Simulation summary

harmonic transition-state theory on RPBE//rev-vdW-DF2 gives H abstraction from H$_{2}$O* forming OH* and H* on Ir(111) functionalized with 3.1 acac per nm² (1.61 nm² cell, acac: acetylacetonate) (remark: the layer rearranges into a lower form than its reference; the layer has a lower arrangement that the search missed; the barrier may be too high, as the path starts above the reactants' lowest state; counts from the reactant's rearranged layer; the top may be too high, as its layer is in a higher form than the reactant's; the search may have missed a lower arrangement of the layer) a log10 k$_{f}$(200 °C) in s⁻¹ of 3.5, a log10 k$_{f}$(300 °C) in s⁻¹ of 5.3 and a log10 k$_{f}$(400 °C) in s⁻¹ of 6.6.

r2SCAN predicts that a bcc Mo bicrystal with Ge at its Σ3 (110) twist boundary (lowest-energy site, one solute atom per 0.84 nm²) has a distance between the germanium solute and its closest molybdenum neighbor of 2.69 Å, a Bader charge of the Ge solute of -0.59 e and a Voronoi volume of the Ge solute of 15.8 Å^3.

ωB97M-V/C-PCM//B3LYP-D4 gives the aqueous oxidation of the Ge-Ge bond of GeH(OH)2-GeH3 (a cluster model of germanium) by H2O2 with NH3 (3 further explicit waters, etchant at 1 mol/L, its parts already together, multistep oxidation) (remark: this method missed its lab check) a ΔG of the reactant complex vs. separated reactants (25 °C) of 24.4 kJ mol⁻¹, a free energy of the adduct intermediate relative to the isolated reactants at 25 °C of 41.7 kJ mol⁻¹, a TS2 free energy relative to the sum of the isolated reactants (Ge-O forms as Ge-Ge and O-O break with H transfer, T = 25 °C) of 100.6 kJ mol⁻¹ and a G$_{rel}$ of the product complex (25 °C, reference: infinitely separated reactants) of -348.6 kJ mol⁻¹.

PBEsol on rescaled r²SCAN geometries gives helium trapped by the silicon vacancy in Ti$_{5}$Si$_{3}$ (pentatitanium trisilicide) (space group P6$_{3}$/mcm) (He adjacent to 2 Ti) (remark: not checked against measurements) a vacancy trapping energy of interstitial helium neglecting zero-point energy (positive when trapping is favorable) of 0.90 eV and a He–vacancy binding energy (relative to interstitial He, positive for attraction, with r2SCAN ZPE correction) of 0.90 eV.

transition-state theory on RPBE with r²SCAN+rVV10's prefactor gives a single W adatom on Cu(100) with Pd in a quarter of its top layer (remark: not checked against measurements; functionals disagree on its spin; the added element's arrangement is assumed; the prefactor is assumed, and may be tenfold off) an exchange rate per path with a surface atom at 25 °C of 2e+06 s⁻¹, an exchange rate per path with a surface atom at 100 °C of 3.5e+07 s⁻¹, an exchange rate per path with a surface atom at 250 °C of 9.2e+08 s⁻¹ and an exchange rate per path with a surface atom at 400 °C of 5.6e+09 s⁻¹.

r2SCAN predicts that BAs (space group F-43m) doped with Mg to 1.1×10²¹ cm⁻³ (3.12% substitution of B) (non-SOC calculation, ordered array of neutral impurities, host at its undoped r2SCAN lattice constants) (remark: not checked against measurements) has a rigid-band Fermi energy measured downward from the valence band edge of the dopant-free host at matched hole density of 0.391 eV and a Fermi-level density of states N(E$_{F}$) for the same number of holes in rigid host bands of 4.7e+21 per eV per cm³.

HSE06 on r²SCAN geometries gives a Zn atom (bonded to 4 O; 3.57 Å from the defect) at an O vacancy holding one H (charge -1; as H on metal; the missing O was bonded to 2 In and 1 Zn; nearest metals In at 1.7 Å, Zn at 1.8 Å, In at 2.6 Å, Zn at 2.8 Å and In at 3.0 Å) in non-crystalline In-Zn oxide of metal composition In:Zn = 1:5 (remark: such values missed their lab check; a learned potential made the glass; it may ionize in a larger cell; metals trap two of the electrons, and in HSE06 such forms are almost never as stable as charge +1) a ⁶⁷Zn quadrupole coupling C_Q (eQV_zz/h) of 12.8 MHz.

PBEsol on r²SCAN+rVV10 geometries predicts that a shorted MIM structure with ruthenium-terminated RuAl(001) plates and a (001)-oriented P4mm PbTiO$_{3}$ insulator (16 cation planes thick, TiO$_{2}$ bottom and PbO top terminations, RuAl electrodes in the CsCl structure coherently strained to the film, atomically sharp monodomain model) (remark: not checked against measurements; the electrode is strained by up to 8.0%; carriers spilled into the film in r2SCAN+rVV10, so barriers and fields reflect a pinned band edge, not the interface; such voltages were far off in lab checks, mostly with the wrong sign) has a built-in bias from the top-minus-bottom electron barrier difference at zero electric displacement of 0.18 V.

B3LYP-D4/C-PCM gives the third intermediate in the aqueous cleavage of the Mo-N bond of MoO2(OH)-NHMoO2OH (a cluster model of the oxidised surface of a nitride of Mo) by HO2⁻ (keeping its O-O bond) (3 further explicit waters, etchant at 1 mol/L, a path on which the metal first binds the new group; at this point: with the bond whole and a new group other than water on the metal) a distance between the central Mo and the leaving N of 2.568 Å.

rev-vdW-DF2 with HSE06 band edges predicts that Se on F's site in rutile MgF2 (space group P42/mnm) (with the pure elements as reservoirs) (remark: not checked against measurements) has a defect formation energy with E$_{F}$ halfway between the VBM and CBM of 8.36 eV and a favored charge state for the Fermi level at the gap center of 0.00 e.

HSE06 gives F on O's site next to a vacancy of O in α-Al2O3 (space group R-3c) (net spin 1 μB at charge 0 and 0 μB at charge -1) (remark: such energies were too low in their lab check) a vertical optical transition energy for electron ionization at q = -1 of 2.40 eV and a vertical emission energy for radiative capture of a hole by the defect in charge state -1 of 5.71 eV.

HSE06 ΔSCF on r²SCAN geometries predicts that an aluminum–niobium defect pair (Al$_{Ti}$–Nb$_{Ti}$) in tetragonal STO (space group I4/mcm) (charge 0, atom: Al with 6 O at 1.92 to 1.93 Å, part of the defect) (remark: such values missed their lab check, which had only other elements) has a ΔE$_{B}$(Al 2p) relative to Al_Ti (q = -1) of 0.01 eV.

r²SCAN+rVV10 gives one Pt atom adsorbed on the Au(111) slab with an applied equibiaxial tensile strain of 1.5% a d$_{min}$(adatom–Au) at the saddle point of the lowest-energy hopping path of 2.55 Å, a height above the topmost atom of the clean surface at the saddle point of the lowest-barrier hop of 1.74 Å, a Bader charge at the saddle point of the lowest-barrier hop of -0.16 e and an adatom spin moment magnitude (Hirshfeld) at the lowest-barrier hopping saddle point of 0.00 μB.

PBEsol predicts that polar Pca2₁ HfO$_{2}$ with cation-site fractions of 3.12% Ca and 6.25% Ta (stress-free, single Hf$_{29}$Ta$_{2}$CaO$_{64}$ special quasirandom structure, collective polarization reversal through the nonpolar tetragonal intermediate) (remark: not checked against measurements) has a polarization switching barrier of 70.4 meV per formula unit, an energy of the switched state relative to the initial state, with the dopant sites unchanged of -3.8 meV per formula unit and a P$_{s}$ = ΔP/2 along the c axis of 54.4 μC/cm2.

optB88-vdW//rev-vdW-DF2 predicts that the reaction AlH(CH3)2* → AlH(CH3)* + CH3* on Al-terminated γ-TiAl(110) precovered with 7.3 I per nm² (A = 1.37 nm²) (remark: the same calculation in rev-vdW-DF2 missed its lab check on clean surfaces' barriers; the surface itself rearranges; an adsorbed state may be short-lived; the layer rearranges into a lower form than its reference; the layer has a lower arrangement that the search missed; the barrier may be too high, as the path starts above the reactants' lowest state; counts from the reactant's rearranged layer; the top may be too high, as its layer is in a higher form than the reactant's; the search may have missed a lower arrangement of the layer; may include a further rebuilding of the surface; no saddle was found on the path) has a peak energy of the proposed pathway relative to the adsorbed products at infinite separation of 0.90 eV.

r2SCAN gives an O atom (bonded to 3 Ga; 3.57 Å from the defect) at interstitial H (charge -1; as a hydroxyl; nearest metals Ga at 2.4 Å, Ga at 2.5 Å, Ga at 2.8 Å, Ga at 3.0 Å and Ga at 3.0 Å) in non-crystalline Ga$_{2}$O$_{3}$ (remark: such values missed their lab check; a learned potential made the glass; metals trap two of the electrons; includes a lasting rearrangement of the glass; the sign means little, as η is near 1) a ¹⁷O quadrupolar coupling constant C_Q of 4.65 MHz and an asymmetry η$_{Q}$ of the quadrupole coupling tensor of 0.98.

HSE06-D3(BJ)//r²SCAN+rVV10 predicts that the etch step *HfF4 + HF(g) → *HfF4-F + H (on 1 O) (HF splitting its H-F bond) on fluorinated m-HfO$_{2}$($\bar{1}$11), F areal density 18.3 × 10¹⁴ cm⁻² (starting geometry around one Hf atom: Hf-O bonds of 1.96, 1.98, 2.22 Å, Hf-F bonds of 2.01, 2.05, 2.14, 2.34 Å, in a cell of 1.31 nm²) (remark: not checked against measurements; an adsorbed atom ends beneath the surface; other bonds change too; the surface is metastable, as it has a lower form) has an energy of reaction ΔE$_{r}$ for the same dissociation to the most energetically favorable product found (referenced to separated reactants, bonding not necessarily as written) of -0.08 eV.

PBEsol predicts that an isolated W atom on Rh(111) precovered with 1/4 monolayer of C (remark: the added element's arrangement is assumed) has a d$_{min}$(adatom–C) at the saddle point of the lowest-energy hopping path of 1.92 Å, a height above the topmost atom of the clean surface at the saddle point of the lowest-barrier hop of 0.86 Å, a Bader charge at the saddle point of the lowest-barrier hop of 1.21 e and an adatom spin moment magnitude (Hirshfeld) at the lowest-barrier hopping saddle point of 0.00 μB.

r²SCAN on HSE06 geometries gives a calcium–chlorine defect pair (Ca$_{Zr}$–Cl$_{O}$) in monoclinic zirconium dioxide (charge 0, spin 1/2, on the O site with 3 Zr at a mean 2.09 Å, about C1 symmetry, nucleus: O with 2 Zr at 2.13 to 2.22 Å, 1 Ca at 2.31 Å, 1 Cl at 2.43 Å and 1 O at 2.44 Å, with the most spin) (remark: this charge is never the stable one) a ¹⁷O quadrupolar coupling constant C$_{Q}$ of -11.7 MHz and a ∫(ρ↑ − ρ↓) dV over the atom's Voronoi cell of 0.689 electrons.

HSE06 on r²SCAN geometries gives a Ga atom (bonded to 5 O at 1.84 to 2.06 Å) in non-crystalline Ga-Zn oxide of metal composition Ga:Zn = 5:1 (defect-free, melt-quenched sample 5) (remark: such values missed their lab check; a learned potential made the glass) a ⁷¹Ga quadrupole coupling constant (C_Q) of 10.0 MHz.

r²SCAN+rVV10 gives a gain peak (mostly the scissor of NH2 bonded to N) in the infrared difference spectrum (after less before, reacting groups only, field normal to the surface, 20 cm-1 line width) of the step O-MoCl4* + N2H4 → O-MoCl3(NHNH2)* + HCl (earlier: MoCl5 binds at O-H and loses Cl as HCl) on hydroxylated α-cristobalite SiO$_{2}$(101) (single silanols, 4.9 OH/nm²) (simulation cell of 1.6 nm²) (remark: not checked against measurements; the product may have lower forms) a height-matched single-line IR intensity gained per simulation cell of 6.6 km/mol.

RPBE//r²SCAN+rVV10 gives the reaction H2O(g) → O(surface) + H2(g) on initially adsorbate-free CoSi$_{2}$(111) with an outermost Si-Co-Si trilayer, bearing 12.8 adsorbed O atoms per nm² (cell area 1.10 nm²) (remark: not checked against measurements; a rebuilt layer, which a real surface needn't reach) an average reaction energy from zero to this coverage of -1.16 eV.

RPBE on r²SCAN geometries predicts that a beryllium atom occupying a carbon lattice site (Be$_{C}$) in Ta$_{2}$C (tantalum hemicarbide) (space group P$\bar{3}$m1) (rich limits from the elemental reference phases or the onset of spontaneous vacancy formation, neglecting secondary compound phases) (remark: not checked against measurements) has a solution energy of Be under Ta-rich conditions, relative to bulk Be of 1.32 eV and a solution energy of Be under C-rich conditions, relative to bulk Be of 3.30 eV.

binary-encounter-Bethe (BEB) theory on G0W0 levels//ωB97X-D3(BJ) gives gaseous BeO (name: beryllium monoxide) (remark: this method missed its lab check) a maximum total electron-impact ionization cross section of 4.53 Å².

r²SCAN+rVV10 predicts that a freestanding (110)-oriented cubic fluorite CeO$_{2}$ (Fm-3m) film 8 cation layers thick (1 × (2 N replacing 3 O) per surface in a 42 Å² cell) (remark: not checked against measurements) has a mean cation–O bond length for 3-coordinate O at the surface of 2.30 Å and a ⟨q$_{Bader}$⟩ of surface O_3c of -1.20 e.

optB88-vdW//rev-vdW-DF2 gives the reaction Ru(PhEt)(chd)* → Ru(chd)* + PhEt* on Ru(10-15) precovered with 1.2 PhEt per nm² (1.69 nm² cell, PhEt: ethylbenzene, chd: 1,3-cyclohexadiene) (remark: the same calculation in rev-vdW-DF2 missed its lab check on clean surfaces' barriers; the saddle has no imaginary mode on a rigid slab; the clean surface's value is doubtful) a change in apparent activation energy relative to the clean surface, both measured from the gas phase of 0.53 eV.

r2SCAN predicts that AlAs (space group F-43m) (in compression along [100], other stresses relaxed) has a (V − V$_{0}$)/V$_{0}$ at 24% strain in compression of -8.9 %, a (V − V$_{0}$)/V$_{0}$ at 26% strain in compression of -9.9 %, a (V − V$_{0}$)/V$_{0}$ at 28% strain in compression of -11.0 % and a (V − V$_{0}$)/V$_{0}$ at 30% strain in compression of -12.1 %.

DLPNO-CCSD(T)/CBS//B3LYP-D4 plus ωB97M-V/SMD solvation predicts that the aqueous reaction HBr + Cd(OH)(SeH)(H2O)2 → CdBr(OH)(H2O)2 + SeH2 (undissociated molecules at 1 mol/L in pure water, no explicit solvent) (remark: checked against only a few measurements) has a ΔG at 25 °C of -46.8 kJ mol⁻¹.

optB88-vdW on rev-vdW-DF2 geometries predicts that an ordered monolayer of the sulfonic acid C10H5F17O3S (R-SO3H → RSO3* + H*, R = 1H,1H,2H,2H-perfluorodecyl, H* on a surface anion) on adsorbate-free rutile-type SnO$_{2}$(110) (remark: this kind of calculation missed its lab check; sensitive to the slab's thickness) has an optimal packing density among 1.86, 2.33 and 3.11 (lowest energy per molecule) of 2.33 molecules/nm².

r2SCAN predicts that a Ga atom (bonded to 5 O; to 4 O without the defect; 3.54 Å from the defect) at an O vacancy with one H 2.6 Å away (charge -1; as H on metal; the missing O was bonded to 3 In and 1 Ga; the metals nearest to the vacant site are In at 1.7 Å, Ga at 2.2 Å, In at 2.2 Å, Ga at 2.5 Å and Ga at 3.5 Å) in non-crystalline In-Ga oxide of metal composition In:Ga = 2:1 (remark: such values missed their lab check; a learned potential made the glass; metals trap two of the electrons, and in HSE06 such forms are almost never as stable as charge +1) has a ⁷¹Ga quadrupole coupling constant (C_Q) of -17.4 MHz and an asymmetry η$_{Q}$ of the quadrupole coupling tensor of 0.82.

r2SCAN gives Be on Pt's site at the coherent twin boundary on (111) in Pt (space group Fm-3m) a net atomic charge of Be from Bader analysis, site nearest the fault plane of 1.62 e, a distance between beryllium and its closest atom, for Be on the site nearest the fault plane of 2.708 Å, a Bader charge on Be in the bulk-like region far from the fault of 1.63 e, a nearest-neighbor distance of Be far from the fault of 2.70 Å and a V$_{rel}$ (far from the fault) of -5.1 Å^3.

HSE06 on r²SCAN geometries gives an O atom (bonded to 2 Ga and 2 Zn; 3.76 Å from the defect) at an O vacancy with one H 2.4 Å away (charge -1; as H on metal; the missing O was bonded to 3 In and 1 Ga; the metals nearest to the vacant site are Ga at 1.4 Å, In at 1.9 Å, In at 2.1 Å, In at 2.5 Å and Ga at 3.4 Å) in amorphous InGaZnO4 (remark: such values missed their lab check; a learned potential made the glass; it may ionize in a larger cell; metals trap two of the electrons, and in HSE06 such forms are almost never as stable as charge +1; the sign means little, as η is near 1) a ¹⁷O quadrupolar coupling constant C_Q of -3.03 MHz.